Mo (Im-3m), pair of hydrogen and oxygen interstitials, supercell of 108 sites, pair distance 2.38 Å, 1 shared host neighbour, H with 4 and O with 4 neighbouring Mo by r2SCAN (remark: not checked against measurements) → pair binding energy (positive when binding is favorable) 0.183 eV
Ru (P63/mmc), pair of Mn atoms, each substituting for Ru,, 96-site supercell, pair separation 2.67 Å, ideal site separation 2.65 Å, 4 common host neighbors, antiparallel spins by PBEsol on rescaled r²SCAN geometries (remark: the same calculation in r2SCAN missed its lab check on indium's pairs in Cu and Ag; the functionals find different magnetic states) → pair binding energy (positive when binding is favorable) -0.028 eV